Computed values

Zn2Si2PSb2As (C2) | PBEsol | ρ: 4.756 g/cm^3 | mean nearest-neighbour distance: 2.397 Å | a-axis lattice constant: 12.65 Å | b lattice parameter: 5.786 Å | lattice parameter c: 5.712 Å | angle β between the conventional lattice vectors a and c: 116.4 degrees
NaBaSrO6At (F-43m, No. 216) | PBEsol | ρ: 6.267 g/cm^3 | mean nearest-neighbour distance: 2.198 Å | a-axis lattice constant: 8.373 Å | Ba–neighbour distance averaged over the 12 closest atoms: 2.963 Å | Sr–neighbour distance averaged over the 12 closest atoms: 2.963 Å